| formula | space group | case | method | result | observed |
|---|---|---|---|---|---|
| RbK3Zn2Se4 | Cm | - | r2SCAN+D3(BJ) | m_e* 0.26 m_e | - |
| SrCu | R-3m, no. 166 | uniaxial strain ∥ [0001]: -1% | HSE06 | min. optical phonon freq. at Γ (imag. as negative) 69.31 1/cm | - |
| Ca2SrO3 | P-3m1, no. 164 | - | PET-OMAD-S (machine-learned potential) | cell volume per atom 15 A^3/atom | - |
| Nb6Cr | C2/m, no. 12 | - | vdW-DF-cx | cell volume per atom 17 A^3/atom | - |
| Mo2NiGa | F-43m, no. 216 | - | r2SCAN | theoretical density 9.389 g/cm3; mean nearest-neighbour distance 2.640 Å; unit-cell parameter a 6.097 Å; ⟨d_NN⟩ (Mo site, 8-fold coordination) 2.640 Å | - |
| Ga3BN4 | Cm, no. 8 | - | r2SCAN | cell volume per atom 10 A^3/atom | - |
| magnesium selenide (MgSe) | Cmc2_1, no. 36 | - | LDA | cell volume per atom 25 A^3/atom | - |
| V3Co6ZnGa2 | Immm, no. 71 | - | r2SCAN | magnetic moment per atom 0.4 Bohr magnetons per atom | - |
| PtSSe | C2/m, no. 12 | -1.2% equibiaxial strain in (100) | r2SCAN+D3(BJ)-ATM+SOC | E_strain 3.875 meV per atom; ⟨σ_∥⟩ (tension positive) -2.418 GPa | - |
| ordered ZnSe0.5Te0.5 | R3m, no. 160 | +2% equibiaxial strain in (0001) | PBEsol+D3 | calculated minimum vertical band gap 0.487 eV | unstrained ZnSe0.5Te0.5 (alloy, F-43m): band gap = 2.12 eV |
| PtAgCu2 | Fm-3m | - | MACE-MPA-0 (machine-learned potential) | min. optical phonon freq. at Γ (imag. as negative) 115.5 1/cm | - |
| GaAlNP | P3m1, no. 156 | uniaxial strain ∥ [11-20]: -2.25% | r2SCAN | average lateral strain 0.518 % | - |